First-principles data

Within r2SCAN+rVV10, antipolar orthorhombic Pbca Hf0.5Zr0.5O2 with a magnesium cation fraction of 3.12% and a compensating oxygen-vacancy concentration of 1.56% of O sites (Zr16Hf15MgO63 SQS supercell, one configuration, matched to the polar phase's (001) plane at +3% biaxial strain, own lowest-energy orientation) (remark: not checked against measurements) is found to have a shortest edge length of the pseudo-cubic unit cell of 4.896 Å, a middle pseudocubic lattice parameter of 5.189 Å and a largest pseudocubic lattice parameter of 5.399 Å.
charge-compensated Gd-doped HfO2, space group Pbcn (No. 60), 6.25% cation-site doping, 1.56% of O sites vacant (Hf30Gd2O63 SQS supercell, one configuration, matched to the polar phase's (111) plane at +2% biaxial strain, own lowest-energy orientation) was studied in GGA-PBEsol (remark: not checked against measurements), where its shortest edge length of the pseudo-cubic unit cell equals 5.038 Å, its middle pseudocubic lattice parameter equals 5.198 Å and its largest pseudocubic lattice parameter equals 5.499 Å.
Within r²SCAN, antipolar orthorhombic Pbca HfO2 with a beryllium cation fraction of 3.12% and a compensating oxygen-vacancy concentration of 1.56% of O sites (Hf31BeO63 SQS supercell, one configuration, matched to the polar phase's (111) plane at -2% biaxial strain, own lowest-energy orientation) (remark: not checked against measurements) is found to have a shortest edge length of the pseudo-cubic unit cell of 4.986 Å, a middle pseudocubic lattice parameter of 5.012 Å and a largest pseudocubic lattice parameter of 5.194 Å.
antipolar orthorhombic (Pbca) ZrO2 with Mg on 3.12% of the cation sites and Mo on 3.12% of the cation sites (stress-free, one quasi-random Zr30MgMoO64 cell) was studied in r2SCAN+rVV10 (remark: not checked against measurements), where its shortest edge length of the pseudo-cubic unit cell equals 5.023 Å, its middle pseudocubic lattice parameter equals 5.077 Å and its largest pseudocubic lattice parameter equals 5.248 Å.
Within r2SCAN+rVV10, antipolar orthorhombic (Pbca) ZrO2 with Tm on 6.25% of the cation sites and compensating vacancies on 1.56% of the O sites (stress-free, one quasi-random Zr30Tm2O63 cell) (remark: not checked against measurements) is found to have a shortest edge length of the pseudo-cubic unit cell of 5.046 Å, a middle pseudocubic lattice parameter of 5.109 Å and a largest pseudocubic lattice parameter of 5.269 Å.
Y/P-codoped HfO2 in the antipolar Pbca phase, 6.25 cation% Y and 6.25 cation% P (zero pressure, one Hf28Y2P2O64 SQS) was studied in r²SCAN (remark: not checked against measurements), where its shortest edge length of the pseudo-cubic unit cell equals 5.082 Å, its middle pseudocubic lattice parameter equals 5.088 Å and its largest pseudocubic lattice parameter equals 5.236 Å.
(Sc,Mo)-codoped HfO2 in the non-polar Pbcn phase, with Sc on 12.5% and Mo on 6.25% of cation sites (zero pressure, one Hf26Sc4Mo2O64 SQS) was studied in GGA-PBEsol (remark: not checked against measurements), where its shortest edge length of the pseudo-cubic unit cell equals 4.883 Å, its middle pseudocubic lattice parameter equals 5.186 Å and its largest pseudocubic lattice parameter equals 5.716 Å.
Within r2SCAN+rVV10, Ba/Ta-codoped Hf0.5Zr0.5O2 in the antipolar Pbca phase, 6.25 cation% Ba and 12.5 cation% Ta (zero pressure, one Hf13Zr13Ta4Ba2O64 SQS) (remark: not checked against measurements) is found to have a shortest edge length of the pseudo-cubic unit cell of 5.043 Å, a middle pseudocubic lattice parameter of 5.098 Å and a largest pseudocubic lattice parameter of 5.272 Å.
antipolar orthorhombic (Pbca) ZrO2 with Y on 6.25% of the cation sites and W on 3.12% of the cation sites (stress-free, one quasi-random Zr29Y2WO64 cell) was studied in DFT-LDA (remark: not checked against measurements), where its shortest edge length of the pseudo-cubic unit cell equals 4.998 Å, its middle pseudocubic lattice parameter equals 5.042 Å and its largest pseudocubic lattice parameter equals 5.217 Å.
Within r²SCAN, Ga-substituted polar orthorhombic Hf0.5Zr0.5O2 with Ga on 12.5% of cation sites and 3.12% of the O sites vacant to compensate it (Hf14Zr14Ga4O62 SQS supercell, one configuration, matched to the polar phase's (111) plane at -2% biaxial strain, own lowest-energy orientation) (remark: not checked against measurements; the best-oriented polar phase is strongly distorted) is found to have a shortest edge length of the pseudo-cubic unit cell of 5.016 Å, a middle pseudocubic lattice parameter of 5.059 Å and a largest pseudocubic lattice parameter of 5.234 Å.
Ti-doped monoclinic Hf0.25Zr0.75O2 (P21/c) with 3.12% of cation sites substituted (zero pressure, one Zr24Hf7TiO64 SQS) was studied in DFT-LDA (remark: not checked against measurements), where its shortest edge length of the pseudo-cubic unit cell equals 5.067 Å, its middle pseudocubic lattice parameter equals 5.163 Å and its largest pseudocubic lattice parameter equals 5.228 Å.
Within GGA-PBEsol, antipolar orthorhombic Pbca HfO2 with a lanthanum cation fraction of 12.5% and a compensating oxygen-vacancy concentration of 3.12% of O sites (Hf28La4O62 SQS supercell, one configuration, matched to the polar phase's (001) plane at 0% biaxial strain, own lowest-energy orientation) (remark: not checked against measurements) is found to have a shortest edge length of the pseudo-cubic unit cell of 5.091 Å, a middle pseudocubic lattice parameter of 5.131 Å and a largest pseudocubic lattice parameter of 5.261 Å.
polar orthorhombic (Pca21) ZrO2 with Nd on 6.25% of the cation sites and compensating vacancies on 1.56% of the O sites (clamped to the polar phase's (001) plane at -2% biaxial strain, in its own lowest orientation, one quasi-random Zr30Nd2O63 cell) was studied in GGA-PBEsol (remark: not checked against measurements), where its shortest edge length of the pseudo-cubic unit cell equals 4.972 Å, its middle pseudocubic lattice parameter equals 5.173 Å and its largest pseudocubic lattice parameter equals 5.302 Å.
Within DFT-LDA, Ba-substituted polar orthorhombic Hf0.5Zr0.5O2 with Ba on 3.12% of cation sites and 1.56% of the O sites vacant to compensate it (Zr16Hf15BaO63 SQS supercell, one configuration, matched to the polar phase's (111) plane at +1% biaxial strain, own lowest-energy orientation) (remark: not checked against measurements) is found to have a shortest edge length of the pseudo-cubic unit cell of 5.022 Å, a middle pseudocubic lattice parameter of 5.053 Å and a largest pseudocubic lattice parameter of 5.238 Å.
Within r2SCAN+rVV10, Sc-substituted polar orthorhombic HfO2 with Sc on 12.5% of cation sites and 3.12% of the O sites vacant to compensate it (Hf28Sc4O62 SQS supercell, one configuration, matched to the polar phase's (001) plane at -2% biaxial strain, own lowest-energy orientation) (remark: not checked against measurements) is found to have a shortest edge length of the pseudo-cubic unit cell of 4.929 Å, a middle pseudocubic lattice parameter of 5.100 Å and a largest pseudocubic lattice parameter of 5.233 Å.
Within r²SCAN, monoclinic (P21/c) ZrO2 with Al on 12.5% of the cation sites and compensating vacancies on 3.12% of the O sites (clamped to the polar phase's (111) plane at +2% biaxial strain, in its own lowest orientation, one quasi-random Zr28Al4O62 cell) (remark: not checked against measurements) is found to have a shortest edge length of the pseudo-cubic unit cell of 4.941 Å, a middle pseudocubic lattice parameter of 5.141 Å and a largest pseudocubic lattice parameter of 5.341 Å.
La-substituted polar orthorhombic ZrO2 with La on 12.5% of cation sites and 3.12% of the O sites vacant to compensate it (Zr28La4O62 SQS supercell, one configuration, matched to the polar phase's (001) plane at -2% biaxial strain, own lowest-energy orientation) was studied in r2SCAN+rVV10 (remark: not checked against measurements; the best-oriented polar phase is strongly distorted), where its shortest edge length of the pseudo-cubic unit cell equals 5.037 Å, its middle pseudocubic lattice parameter equals 5.169 Å and its largest pseudocubic lattice parameter equals 5.330 Å.
antipolar orthorhombic (Pbca) HfO2 with Sc on 6.25% of the cation sites and compensating vacancies on 1.56% of the O sites (clamped to the polar phase's (111) plane at -2% biaxial strain, in its own lowest orientation, one quasi-random Hf30Sc2O63 cell) was studied in r2SCAN+rVV10 (remark: not checked against measurements), where its shortest edge length of the pseudo-cubic unit cell equals 4.964 Å, its middle pseudocubic lattice parameter equals 5.023 Å and its largest pseudocubic lattice parameter equals 5.184 Å.
Within r²SCAN, the tetragonal (P42/nmc) phase of Hf0.5Zr0.5O2 doped with Pr on 12.5% of cation sites, with 3.12% of the O sites vacant for charge compensation (zero pressure, one Hf14Zr14Pr4O62 SQS) (remark: not checked against measurements; the tetragonal cell is distorted, and is tetragonal only on average; the atoms moved further after the cell was relaxed, which leaves some stress) is found to have a shortest edge length of the pseudo-cubic unit cell of 5.148 Å, a middle pseudocubic lattice parameter of 5.151 Å and a largest pseudocubic lattice parameter of 5.203 Å.
(Zn,W)-codoped Hf0.5Zr0.5O2 in the non-polar Pbcn phase, with Zn on 6.25% and W on 6.25% of cation sites (zero pressure, one Hf14Zr14Zn2W2O64 SQS) was studied in r²SCAN (remark: not checked against measurements), where its shortest edge length of the pseudo-cubic unit cell equals 4.919 Å, its middle pseudocubic lattice parameter equals 5.209 Å and its largest pseudocubic lattice parameter equals 5.728 Å.
polar orthorhombic (Pca21) HfO2 with Y on 6.25% of the cation sites and compensating vacancies on 1.56% of the O sites (clamped to the polar phase's (001) plane at -2% biaxial strain, in its own lowest orientation, one quasi-random Hf30Y2O63 cell) was studied in DFT-LDA (remark: not checked against measurements), where its shortest edge length of the pseudo-cubic unit cell equals 4.893 Å, its middle pseudocubic lattice parameter equals 5.090 Å and its largest pseudocubic lattice parameter equals 5.217 Å.
Within r²SCAN, o-Hf0.5Zr0.5O2 (Pca2₁, polar) (Hf16Zr16O64 SQS supercell, one configuration, matched to the polar phase's (101) plane at 0% biaxial strain, own lowest-energy orientation) (remark: not checked against measurements) is found to have a shortest edge length of the pseudo-cubic unit cell of 5.051 Å, a middle pseudocubic lattice parameter of 5.078 Å and a largest pseudocubic lattice parameter of 5.265 Å.
tetragonal ZrO2:Ca,W (P42/nmc, 3.12% Ca and 3.12% W relative to all cations) (zero pressure, one Zr30CaWO64 SQS) was studied in r²SCAN (remark: not checked against measurements), where its shortest edge length of the pseudo-cubic unit cell equals 5.101 Å, its middle pseudocubic lattice parameter equals 5.105 Å and its largest pseudocubic lattice parameter equals 5.250 Å.
Pbcn HfO2 doped with Ca at a cation-site fraction of 3.12%, with O-site vacancy fractions of 1.56% compensating and 3.12% uncompensated (zero pressure, one Hf31CaO61 SQS) was studied in r²SCAN (remark: not checked against measurements), where its shortest edge length of the pseudo-cubic unit cell equals 4.916 Å, its middle pseudocubic lattice parameter equals 5.219 Å and its largest pseudocubic lattice parameter equals 5.713 Å.